YNbO4 (space group P2/c), +2% biaxial strain in the (010) plane
functional: DFT (PBEsol)
remark: without LO-TO splitting
highest Γ-point phonon frequency: 777 cm^-1
experimental value: unstrained YNbO4 (M fergusonite (monoclinic), C2/c): highest zone-centre phonon = 815 cm⁻¹ (powder, Raman-active modes only, Raman spectroscopy)

half-Heusler MgPtSb (space group F-43m, No. 216)
functional: DFT (r2SCAN)
remark: without LO-TO splitting
highest Γ-point phonon frequency: 239 cm^-1

TiNbAlC (space group P-6m2, No. 187), under uniaxial strain of +1% in the [0001] direction
functional: DFT (PBEsol)
remark: without LO-TO splitting
highest Γ-point phonon frequency: 658 cm^-1

Sc2InN3 (space group P-3m1), on the lattice of Sc2GaN3
functional: DFT (r2SCAN)
remark: without LO-TO splitting
highest Γ-point phonon frequency: 706 cm^-1